crystal, space group, case, theory, result
Fe1 Mn1 Si2 Y1, "I-4m2, no. 119", "(100)-oriented surface, 3.8-Å-thick slab", mBEEF, density of states within about 0.2 eV of the Fermi level 0.514 states/eV per atom; spin polarisation near the Fermi level -18.65 %; largest spin moment on one atom 3.611 μB
NaCl-type HfC, -, -, rVV10, density of states within about 0.4 eV of the Fermi level 0.140 states/eV per atom
Fe4Ni5, -, "(100) film, about 11 Å thick ({110} on the underlying cubic axes)", mBEEF, work function 4.10 eV
S4 Sn1 Zr1, "Pmc21, no. 26", "sheet, 2-layer stack", HISS, theoretical band gap 1.57 eV